{"formula": "monoclinic HfO2", "sg": "P21/c", "case": "interstitial Mo, in its lowest form at each charge", "xc": "DFT-HSE06", "remark": "not checked against measurements", "ε(+2/+1) − Ev [eV]": 3.48, "d(ET − EV)/dp, +2/+1 level [meV/GPa]": 41, "d[EC − ε(+2/+1)]/dP [meV/GPa]": -41}
{"formula": "gas-phase dissociative electron attachment e⁻ + AlMe(CF3) → Al(CF3)⁻ + CH3", "xc": "B2GP-PLYP-D3(BJ)//ωB97X-D3(BJ)", "remark": "not checked against measurements", "thermodynamic energy threshold E_thr at 0 K [eV]": 1.20}
{"formula": "polar Pca2₁ HfO2 with cation-site fractions of 3.12% La and 3.12% Nb", "case": "zero stress, one Hf30LaNbO64 special quasirandom structure (SQS)", "xc": "DFT-HSE06", "remark": "not checked against measurements", "arithmetic mean of the Voigt and Reuss bulk moduli [GPa]": 208, "modulus of rigidity (Hill average) [GPa]": 112}
{"formula": "interstitial O in amorphous In-Ga oxide (In:Ga = 3:1)", "case": "at a site where it rests at charge 0 as a peroxide ion, with O bonded to Ga at 1.96 Å, In at 2.20 Å, and O bonded to Ga at 1.88 Å, In at 2.56 Å, Fermi level at the conduction band minimum, against ½O2", "xc": "DFT-HSE06", "remark": "a learned potential made the glass; not checked against measurements, and a related check on crystals missed; a single hole may be bound too weakly; one site in one model", "E_f (q = -1) [eV]": 0.63}
{"formula": "amorphous mixed oxide of indium, gallium and zinc in the atomic proportions 5:1:3", "case": "O atom (neighbours Ga at 1.92 Å (which has 4 O), Zn at 2.16 Å (5 O), In at 2.24 Å (6 O), In at 2.28 Å (6 O); 2.48 Å from the defect) at interstitial H (charge 0; as H on metal; nearest metals Zn at 1.7 Å, In at 2.7 Å, In at 2.9 Å, Zn at 2.9 Å and In at 3.5 Å)", "xc": "LAK on r²SCAN geometries", "remark": "a learned potential made the glass; the structure isn't a minimum in HSE06; this form is never the stable one in HSE06", "Fermi contact coupling A_iso of ¹⁷O [MHz]": -47.8, "smallest-magnitude principal value of the ¹⁷O hyperfine tensor [MHz]": -33.9, "principal value of A(¹⁷O) with the second-largest magnitude [MHz]": -34.2, "principal ¹⁷O hyperfine coupling constant of largest magnitude [MHz]": -75.2}
{"formula": "a shorted capacitor of polar (Pca21) Hf0.5Zr0.5O2 (001) between Ta-ended TaN(111) electrodes", "case": "8 cation planes thick, ordered alloy, rock-salt TaN strained to fit the film, abrupt single-domain model, polarization counted from cubic fluorite", "xc": "PBEsol with a finer k-mesh on r²SCAN+rVV10 geometries", "remark": "the same calculation in HSE06 missed its lab check; an electrode reconstructed", "EC − EF at the interface that the polarisation points away from [eV]": 0.88, "n-type Schottky barrier with polarisation pointing towards the interface [eV]": 1.47, "p-type SBH (polarization away from the interface) [eV]": 3.18, "hole SBH at the interface on the head side of the polarization vector [eV]": 2.59}
{"formula": "bare W(110)", "case": "HfCl4 adsorbed on a full inhibitor layer of 1,2-ethanedithiol (bound by ethanedithiol → C2H4* + 2 S* + H2; 2.0 per nm²), 1.48 nm² cell", "xc": "r²SCAN+rVV10", "remark": "the inhibitors move aside, over an unknown barrier", "minimum interatomic distance between Hf of the adsorbed molecule and S of the inhibitor layer [angstrom]": 2.68, "d(Cl_ads–W_surf), shortest [angstrom]": 2.51, "precursor Hf height above the top non-hydrogen atom of the undisturbed layer [angstrom]": 1.8, "total Bader charge of the adsorbed molecule [e]": -0.10}
{"formula": "single gas-phase pair of neutral Ti and As atoms", "case": "lowest state identified, atoms colliding head-on, vs. initial relative kinetic energy", "xc": "scalar-relativistic LDA", "remark": "not checked against measurements", "minimum internuclear distance at a collision energy of 1000 eV [angstrom]": 0.534, "minimum internuclear distance at a collision energy of 3000 eV [angstrom]": 0.3727}
{"formula": "SiH3CH2CHCH2(ads) → SiH2CH2CHCH2(ads) + H(ads) on Ni-terminated δ-Ni2Si(100) (axes b < a < c)", "xc": "r²SCAN+rVV10//rev-vdW-DF2", "remark": "the same calculation in rev-vdW-DF2 missed its lab check; it probably has a faster way to split", "forward barrier Ea,fwd, referenced to the adsorbed reactant [eV]": 0.02, "apparent activation energy relative to the gas-phase reactant [eV]": -3.17}
{"formula": "wurtzite AlN", "sg": "P63mc", "case": "interstitial Fe, charge +1, 3 unpaired electrons, no free-carrier scattering, 1e20 defects/cm³, averaged over directions", "xc": "r²SCAN + T-matrix and Boltzmann transport", "remark": "this method missed its lab check on dopants that give free carriers; the defect's scattering is probably a little low; leaves out scattering by the defect's spin or reorientation", "phonon thermal conductivity at 300 K including only the defect's force-constant perturbation and not its mass [W m⁻¹ K⁻¹]": 199}
{"formula": "OH-terminated SiO2(101) (α-cristobalite, single silanols, 4.9 OH nm⁻²)", "case": "etch step (*O)3Si(CF3) + HF(g) → (*O)2SiF(CF3) + *OH (HF breaking the Si-O back bond), in-plane cell area of 1.63 nm²", "xc": "RPBE//r²SCAN+rVV10", "remark": "not checked against measurements", "reactant adsorption energy (negative if bound) [eV]": -0.23, "reaction energy from separated reactants to product [eV]": -0.09, "reaction energy from separated reactants to product at the most favorable site found [eV]": -0.11}
{"formula": "gaseous SnBr2", "case": "name: tin dibromide", "xc": "ωB97M-V//ωB97X-D3(BJ)", "remark": "not checked against measurements", "vertical IE [eV]": 9.66, "adiabatic ionization energy [eV]": 9.48, "vertical first electron affinity [eV]": 1.50, "adiabatic electron affinity [eV]": 1.73, "VDE of the anion [eV]": 1.86}
{"formula": "gas-phase reaction CH2NH → HCN + H2", "xc": "CCSD(T)//PBE0-D3(BJ)", "remark": "the same calculation in ωB97M-V missed its lab check on main-group barriers", "activation enthalpy of an individual reaction step at 298 K [kJ/mol]": 405.1}
{"formula": "cyclo[C(CH2CH3)(O)CHCHCHCH]* on Co(0001)", "xc": "optB88-vdW//rev-vdW-DF2", "remark": "the same calculation in rev-vdW-DF2 missed its lab check", "formation energy (gas-phase references: CH4, H2O, H2) [eV]": 6.05}
{"formula": "LaPt", "sg": "Cmcm, no. 63", "xc": "RPBE", "remark": "not checked against measurements", "resistivity–mean free path product for transport along a, constant-λ approximation [×10⁻¹⁶ Ω m²]": 12.1, "b-axis ρ₀λ figure of merit in the constant-mean-free-path approximation [×10⁻¹⁶ Ω m²]": 17.0, "c-axis ρ₀λ figure of merit in the constant-mean-free-path approximation [×10⁻¹⁶ Ω m²]": 8.96, "(ρ₀λ)_avg, average over transport directions, constant mean free path [×10⁻¹⁶ Ω m²]": 11.8}
{"formula": "a-InGaZnO4 (low density, 5.53 g/cc)", "case": "Ga atom (bonded to 4 O; 3.74 Å from the defect) at an O vacancy (charge 0; the missing O was bonded to 1 In, 2 Ga and 1 Zn; nearest metals Zn at 1.5 Å, Ga at 1.7 Å, Ga at 2.3 Å, In at 2.4 Å and Ga at 3.7 Å)", "xc": "LAK on r²SCAN geometries", "remark": "such values missed their lab check; a learned potential made the glass", "⁷¹Ga C_Q [MHz]": 21.1}